Computed values

optB88-vdW//rev-vdW-DF2 predicts that the reaction Al(CH3)3* → Al(CH3)2* + CH3* on Rh(111) precovered with 7.0 CH3 per nm² (1.01 nm² cell) (remark: the same calculation in rev-vdW-DF2 missed its lab check on clean surfaces' barriers; the saddle has no imaginary mode on a rigid slab; the saddle is mainly another motion than the bond's breaking; it binds differently on the clean surface) has a coverage-induced shift of the transition-state energy from its clean-surface value, both relative to the gas phase of 2.14 eV.
r2SCAN+rVV10//rev-vdW-DF2 gives the surface reaction Zn(C2H5)2_ads → Zn(C2H5)_ads + C2H5_ads on Ir(111) with a F precoverage of 11.6 × 10¹⁴ atoms/cm² (lateral cell area: 1.03 nm²) (remark: the same calculation in rev-vdW-DF2 missed its lab check on clean surfaces' barriers; a reactant or product has no intact minimum; further bonds break past the saddle; it binds differently on the clean surface) a coverage-induced shift of the transition-state energy from its clean-surface value, both relative to the gas phase of -0.98 eV.